- hexagonal dihafnium sulfide (0001) on orthorhombic germanium selenide (100): r²SCAN+rVV10 (remark: this method failed a lab check: work of separation) ideal work of separation 2.95 J/m²
- P4/nmm Ba2OTe(001) on P-3m1 SrZn2P2(0001): r²SCAN+rVV10 ideal work of separation 0.563 J/m², shortest interfacial contact distance 2.81 Å, interface dipole Δ -1.45 eV
- orthorhombic hafnium digermanide (010) on cubic copper(110), coincidence cell 2: r²SCAN+rVV10 ideal work of separation 3.26 J/m², shortest interfacial contact distance 2.46 Å, ΔΦ (HfGe₂ relative to Cu) -0.672 eV
- cubic gold(111) on trigonal AgScSe₂(10-10): r²SCAN+rVV10 (remark: this method failed a lab check: work of separation) ideal work of separation 1.14 J/m²
- cubic titanium nitride (100) on rhombohedral RbHoSe₂(0001): r²SCAN+rVV10 (remark: this method failed a lab check: work of separation) ideal work of separation 0.229 J/m²
- Pbcn W2C(010) on P6/mmm AlB2(0001): r²SCAN+rVV10 ideal work of separation 4.48 J/m², shortest interfacial contact distance 1.73 Å, ΔΦ (W₂C relative to AlB₂) -1.24 eV
- orthorhombic BaPdS₂(010) on hexagonal thallium indium disulfide (0001): r²SCAN+rVV10 ideal work of separation 0.525 J/m², shortest interfacial contact distance 2.93 Å, interface dipole Δ -0.949 eV
- orthorhombic lanthanum rhodate (110) on tetragonal tin dioxide (101), coincidence cell 2: r²SCAN+rVV10 ideal work of separation 1.86 J/m², shortest interfacial contact distance 2.11 Å, interface dipole Δ -2.01 eV